Computed values

Q: What does DFT (r2SCAN) give for beta-Sn in I41/amd?
A: The bulk elastic modulus is 56 GPa.
In experiments on it, the bulk modulus is 58 GPa (polycrystal, 293 K).

Q: What does PET-OMAD-S (machine-learned potential) give for orthorhombic ordered Ta0.5Nb0.5Al3 in Cmmm?
A: The bulk elastic modulus is 121 GPa.

Task: estimate the DFT (r2SCAN) result for hexagonal NbMoCo6 in P-6m2.
Answer: bulk elastic modulus 277 GPa

Q: What does PET-OMAD-S (machine-learned potential) give for cubic ordered YAs0.75P0.25 in Pm-3m?
A: The bulk elastic modulus is 85 GPa.

Task: estimate the PET-OMAD-S (machine-learned potential) result for hexagonal ScS in P63/mmc.
Answer: bulk elastic modulus 97 GPa

Task: estimate the DFT (PBEsol) result for O3-NaRhO2 in R-3m.
Answer: bulk elastic modulus 129 GPa

Q: What does PET-OMAD-S (machine-learned potential) give for cubic Y4BiAs3 in Pm-3m?
A: The bulk elastic modulus is 74 GPa.

Q: What does DFT (PBE) give for diamond cubic Si in Fd-3m (at 4 GPa)?
A: The bulk elastic modulus is 106 GPa.
As measured, Si (Fd-3m) at ambient pressure has a bulk modulus of 99 GPa (experimental reference value).

Q: What does PET-OMAD-S (machine-learned potential) give for tetragonal MgHg2Te3 in I-4m2?
A: The bulk elastic modulus is 36 GPa.

Task: estimate the PET-OMAD-S (machine-learned potential) result for cubic ordered InSb0.25As0.75 in P-43m.
Answer: bulk elastic modulus 52 GPa

Q: What does DFT-LDA give for body-centered cubic Na (started as bcc)?
A: The bulk elastic modulus is 9 GPa.
Experiment gives Na (Im-3m) a bulk modulus of 6.8 GPa (300 K).

Q: What does DFT (PBE) give for cubic PdPt3 in Pm-3m?
A: The bulk elastic modulus is 231 GPa.